DFT results

With GFN1-xTB (tight binding), we obtain for AlB$_{7}$N$_{8}$ [Cmm2] (uniaxially strained by -3% along [001], zero transverse strain) an energy relative to the unstrained structure of 20.03 meV per atom and a uniaxial stress σ (positive in tension) of -21.55 GPa.

Calculations on the indium gallium aluminum nitride In$_{2}$Ga$_{2}$AlN$_{5}$ [Imm2] (+2% biaxial strain in (001), no Poisson relaxation) with GFN1-xTB (tight binding) yield an energy relative to the unstrained structure of 6.978 meV per atom and a mean biaxial stress (tension positive) of 3.743 GPa.

With CHGNet 0.3.0 (machine-learned potential), we obtain for the vanadium niobium oxide VNbO$_{4}$ [Pc] ((001)-plane biaxial strain: -1.6%) an energy relative to the unstrained structure of 3.798 meV per atom and a mean biaxial stress (tension positive) of -3.401 GPa.

With GFN1-xTB (tight binding), we obtain for 3C-SiC [F$\bar{4}$3m] ((111)-plane biaxial strain: -1%) an energy relative to the unstrained structure of 3.519 meV per atom and a mean biaxial stress (tension positive) of -5.090 GPa.

Calculations on Cs$_{2}$Ag$_{4}$Cl$_{4}$IBr [Pm] (under uniaxial strain of -1.6% in the [001] direction) with CHGNet 0.3.0 (machine-learned potential) yield an energy relative to the unstrained structure of 0.088 meV per atom and a uniaxial stress σ (positive in tension) of -0.047 GPa.

Calculations on the titanium niobium nitride Ti$_{2}$NbN$_{3}$ [Immm] ((100)-plane biaxial strain: +1%) with PET-MAD-S 1.6 (machine-learned potential) yield an energy relative to the unstrained structure of 3.128 meV per atom and a mean biaxial stress (tension positive) of 4.800 GPa.

With bond-order (force field), we obtain for zinc-blende GaAs [F-43m] (+1% biaxial strain in the (110) plane) an energy relative to the unstrained structure of 2.079 meV per atom and a mean biaxial stress (tension positive) of 1.453 GPa.

With PBEsol, we obtain for a freestanding sheet of GeSe (uniaxially strained in-plane by -1%, normal to a shortest lattice vector) an energy relative to the unstrained structure of 0.418 meV per atom and a 2D uniaxial stress σ (positive in tension) of -0.264 N/m.

With MACE-MPA-0 (machine-learned potential), we obtain for ZnSiN2 [P3m1] (+1.5% biaxial strain in the (0001) plane) an energy relative to the unstrained structure of 5.382 meV per atom and a mean biaxial stress (tension positive) of 5.162 GPa.

Calculations on a freestanding sheet of MoSSe (biaxially strained in plane by +1%) with PET-OMAD-S (machine-learned potential) yield an energy relative to the unstrained structure of 2.700 meV per atom and an average in-plane stress (tensile positive) of 1.452 N/m.

Calculations on SnHfSiO$_{6}$ [P2] (under uniaxial strain of -1% in the [010] direction) with PET-OMAD-S (machine-learned potential) yield an energy relative to the unstrained structure of 0.238 meV per atom and a uniaxial stress σ (positive in tension) of -0.375 GPa.

Calculations on In$_{2}$Ga$_{2}$N$_{3}$As [Pm] (uniaxially strained by +1.5% along [100], zero transverse strain) with GFN1-xTB (tight binding) yield an energy relative to the unstrained structure of 1.486 meV per atom and a uniaxial stress σ (positive in tension) of 1.883 GPa.

Calculations on PrNi$_{2}$B$_{2}$C [I4/mmm] ((110)-plane biaxial strain: -1.2%) with SevenNet-0 (machine-learned potential) yield an energy relative to the unstrained structure of 3.137 meV per atom and a mean biaxial stress (tension positive) of -3.619 GPa.

With PET-MAD-S 1.6 (machine-learned potential), we obtain for the hafnium zirconium titanium nitride HfZr$_{2}$TiN$_{4}$ [Pmm2] (+2% biaxial strain in (001), no Poisson relaxation) an energy relative to the unstrained structure of 16.91 meV per atom and a mean biaxial stress (tension positive) of 11.49 GPa.

With optB88-vdW, we obtain for Li$_{5}$NCl$_{2}$ [R$\bar{3}$m] (under uniaxial strain of +0.75% in the [1$\bar{1}$00] direction) an energy relative to the unstrained structure of 0.183 meV per atom and a uniaxial stress σ (positive in tension) of 0.551 GPa.

Calculations on Fe3In2 [R-3m] (+1% biaxial strain in the (0001) plane, other dimensions held) with PET-OMat-S (machine-learned potential) yield an energy relative to the unstrained structure of 2.301 meV per atom and a mean biaxial stress (tension positive) of 2.214 GPa.

Calculations on FeB-type YPt [Pnma] (uniaxially strained by +2.4% along [001], zero transverse strain) with PET-MAD-S 1.6 (machine-learned potential) yield an energy relative to the unstrained structure of 5.395 meV per atom and a uniaxial stress σ (positive in tension) of 3.128 GPa.

With PET-OMAD-S (machine-learned potential), we obtain for In4AlGaAs4Sb2 [P3m1] (-0.8% uniaxial strain along [1-100]) an energy relative to the unstrained structure of 0.401 meV per atom and a uniaxial stress σ (positive in tension) of -0.563 GPa.

Calculations on Cr3P [I-4] (+1% biaxial strain in the (001) plane) with MACE-MPA-0 (machine-learned potential) (remark: doubtful) yield an energy relative to the unstrained structure of 2.583 meV per atom and a mean biaxial stress (tension positive) of 3.617 GPa.

With PBEsol, we obtain for GaAl2B2N5 [Cm] (-2% uniaxial strain along [001]) an energy relative to the unstrained structure of 3.603 meV per atom and a uniaxial stress σ (positive in tension) of -6.426 GPa.

With PBE, we obtain for AgAlSeTe [Cc] (-3.6% biaxial strain in (001), no Poisson relaxation) an energy relative to the unstrained structure of 25.82 meV per atom and a mean biaxial stress (tension positive) of -4.405 GPa.

With LDA, we obtain for GeSb2Te4 [R3m] (+5.4% shear strain between [1-100] and [11-20]) an energy relative to the unstrained structure of 8.777 meV per atom and a shearing stress of 1.653 GPa.

Calculations on intermetallic Mo$_{4}$Re [C2/m] ((001)-plane biaxial strain: -1%) with PET-OMat-S (machine-learned potential) yield an energy relative to the unstrained structure of 4.055 meV per atom and a mean biaxial stress (tension positive) of -4.198 GPa.

Calculations on L10 NiFe [P4/mmm] (+1.5% biaxial strain in (001), no Poisson relaxation) with PET-OMat-S (machine-learned potential) yield an energy relative to the unstrained structure of 5.347 meV per atom and a mean biaxial stress (tension positive) of 4.955 GPa.

Calculations on CaFeSi2O6 [C2/c] (+2% biaxial strain in the (100) plane, other dimensions held) with PET-OMat-S (machine-learned potential) yield an energy relative to the unstrained structure of 6.273 meV per atom and a mean biaxial stress (tension positive) of 4.081 GPa.

With PET-OMAD-S (machine-learned potential), we obtain for the niobium oxide NbO$_{2}$ [I4$_{1}$/amd] (-1.5% biaxial strain in (110), no Poisson relaxation) an energy relative to the unstrained structure of 6.716 meV per atom and a mean biaxial stress (tension positive) of -6.231 GPa.

With PBEsol, we obtain for intermetallic Y$_{5}$Ni$_{2}$Bi [I4/mcm] ((001)-plane biaxial strain: +1.2%) an energy relative to the unstrained structure of 1.586 meV per atom and a mean biaxial stress (tension positive) of 0.854 GPa.

Calculations on In$_{2}$Ga$_{2}$S$_{3}$Se [P3m1] ((0001)-plane biaxial strain: +0.5%) with PBE+D3(BJ) yield an energy relative to the unstrained structure of 0.313 meV per atom and a mean biaxial stress (tension positive) of 0.495 GPa.

Calculations on the strontium aluminum hafnium oxide SrAl$_{2}$HfO$_{6}$ [Imm2] (+3% biaxial strain in (100), no Poisson relaxation) with PBE yield an energy relative to the unstrained structure of 22.57 meV per atom and a mean biaxial stress (tension positive) of 10.89 GPa.

Calculations on HfZr$_{2}$CN$_{2}$ [P3m1] (under uniaxial strain of +1.2% in the [0001] direction) with PET-OMAD-S (machine-learned potential) yield an energy relative to the unstrained structure of 1.479 meV per atom and a uniaxial stress σ (positive in tension) of 3.408 GPa.

Calculations on NaCuS [P4/nmm] (+3% biaxial strain in the (001) plane) with PBEsol yield an energy relative to the unstrained structure of 8.066 meV per atom and a mean biaxial stress (tension positive) of 2.563 GPa.

Calculations on the sodium lithium carbide NaLiC$_{2}$ [Imm2] ((010)-plane biaxial strain: +1%) with PBE yield an energy relative to the unstrained structure of 0.057 meV per atom and a mean biaxial stress (tension positive) of 0.471 GPa.